DFT results

Nb$_{4}$AlC$_{3}$ MAX phase, substitutional Co impurity at the Al site, x_Co = 25%
functional: r2SCAN+rVV10
N(E) within ~0.4 eV of E$_{F}$: 0.370 states/eV per atom
degree of spin polarisation around E$_{F}$: -5.13 %
total spin magnetic moment of the cell: 1.29 μ_B
maximum local spin moment: 1.556 μ_B

Ti$_{6}$CuTe$_{2}$ (space group P$\bar{6}$2m, hexagonal)
functional: SevenNet-0 (machine-learned potential)
formation energy from the elements: -0.40 eV per atom

SrLa4Pt4 (space group I4/m), (100) surface, 9.5 Å film
functional: DFT-PBEsol
N(E) within ~0.2 eV of E$_{F}$: 0.633 states/eV per atom

Y$_{2}$AuSi$_{2}$(100) slab (space group P4/mbm, tetragonal), 10.2 Å thick film
functional: r2SCAN+rVV10
N(E) within ~0.2 eV of E$_{F}$: 0.486 states/eV per atom

MgAgSn (space group F$\bar{4}$3m, cubic), neutral Mg antisite on the Ag site, simulation box of 24 atoms
functional: DFT-HSE06
N(E) within ~0.4 eV of E$_{F}$: 0.292 states/eV per atom

rock-salt ScS (space group Fm-3m), Te substituting for S, 1 in 16
functional: DFT-r2SCAN
unit-cell edge length a: 5.259 Å
⟨d$_{NN}$⟩ (dopant site, 6-fold coordination): 2.824 Å
relative change in mean atomic volume: 2.857 %

TlNbOBr4 (space group C2)
functional: rVV10
direction-averaged hole mass m$_{h}$ (harmonic mean): 0.575 mₑ

TaMn$_{3}$ (space group P3m1, trigonal), neutral Ta antisite on the Mn site (site 3 of 5), 36-atom simulation cell, Ta-rich chemical potentials
functional: PET-OMat-S (machine-learned potential)
remark: not the ground state
ΔE$_{f}$: 0.69 eV